Computed values

Al₅N₃P₂ (space group R3̄m) by PET-OMAD-S (machine-learned potential) => compression modulus 171 GPa
In₇As₅Sb₂ (space group I4̄m2) by GGA-PBEsol => compression modulus 51 GPa
Ti₂WVSi₄ (space group Pmm2) by GGA-PBEsol => compression modulus 174 GPa
PdNi₂Co (space group R3̄m) by PET-OMat-S (machine-learned potential) => compression modulus 187 GPa
NaCd2InSe3S (space group Cm) by PET-MAD-S 1.6 (machine-learned potential) => compression modulus 41 GPa
Ti2GaN (space group R3m) by SevenNet-l3i5 (machine-learned potential) => compression modulus 152 GPa; vs measured: Ti2GaN (P63/mmc): bulk modulus 189 GPa (anvil cell compression)
Ag₃CsBr₄ (space group Pm3̄m) by DFT-LDA => compression modulus 38 GPa
MgKBO₃ (space group C2/c) by GGA-PBEsol => compression modulus 73 GPa
SrCuIrGe2 (space group I-4m2) by GGA-PBEsol => compression modulus 91 GPa
Ti₄O (space group Pm3̄m) by HSE => compression modulus 171 GPa
AgTi₆Ge (space group P6̄m2) by GGA-PBEsol => compression modulus 132 GPa
IrTiGe (space group P6̄m2) by GGA-PBEsol => compression modulus 212 GPa
Al₃ZnBa (space group I4̄m2) by HSE => compression modulus 52 GPa
RhLiS₂ (space group P3̄m1) by DFT-LDA => compression modulus 81 GPa
CuCo₇ (space group Fm3̄m) by EAM (force field) => compression modulus 172 GPa
TaBaN₂ (space group R3̄m) by GGA-PBEsol => compression modulus 181 GPa